First-principles data

Compound & Method & Unrelaxed work of separation W_sep [J/m2] & Interfacial spacing [angstrom] & WF of the contact [eV] & Change in E_vac after adding the 2D layer [eV] \\
\hline
monolayer GeS on Ta2Se & r2SCAN+rVV10 & 0.344 & 3.17 & 3.81 & 0.177 \\
ML antimony telluride/platinum(111) & r2SCAN+rVV10 & 1.69 & 2.29 & 5.82 & -1.19 \\